Computed values

a single Ru adatom at a B step (with a triangular microfacet), with Si in every third site of its edge, of Ru(0001)
functional: RPBE
remark: functionals disagree on its spin; the added element's arrangement is assumed
energy at the step's foot relative to the terrace: -0.304 eV

single Al adatom at an In-substituted B-type step of Al(111), with every second edge atom replaced by In
functional: r2SCAN+rVV10
remark: the adatom is metastable, as it's lower once it enters or rearranges the surface; the added element's arrangement is assumed
energy at the step's foot relative to the terrace: -0.594 eV

single Rh adatom at an Cu-substituted B-type step of Rh(111), with every second edge atom replaced by Cu
functional: r2SCAN+rVV10
remark: the adatom is metastable, as it's lower once it enters or rearranges the surface; the slab's magnetism may be an artefact; the added element's arrangement is assumed
energy at the step's foot relative to the terrace: -0.856 eV

Cu/Cu(111), single adatom at an A-type step with alternating Cu and Co edge atoms
functional: r2SCAN+rVV10
remark: the added element's arrangement is assumed
energy at the step's foot relative to the terrace: -0.694 eV

a single Cu adatom at a B step (with a triangular microfacet) of Pt(111)
functional: GGA-PBEsol
energy at the step's foot relative to the terrace: -0.660 eV

Ir/Ir(111), single adatom at an A-type step with alternating Ir and Sb edge atoms
functional: r2SCAN+rVV10
remark: the adatom is metastable, as it's lower once it enters or rearranges the surface; the added element's arrangement is assumed
energy at the step's foot relative to the terrace: -1.323 eV

isolated Ag(ads) at step B (triangular microfacet) of Co(0001)
functional: r2SCAN+rVV10
energy at the step's foot relative to the terrace: -0.408 eV

Mo adatom at a close-packed step on Mo(110) with Sn at alternate step-edge sites
functional: r2SCAN+rVV10
remark: the adatom is metastable, as it's lower once it enters or rearranges the surface; the slab's magnetism may be an artefact; the added element's arrangement is assumed
energy at the step's foot relative to the terrace: -0.498 eV

single Ag adatom at a B-type step on Ag(111)
functional: r2SCAN+rVV10
energy at the step's foot relative to the terrace: -0.558 eV

single Ir atom adsorbed at a close-packed step of Ta(110)
functional: r2SCAN+rVV10
remark: the program warned about an electronic state; the slab's magnetism may be an artefact
energy at the step's foot relative to the terrace: -0.682 eV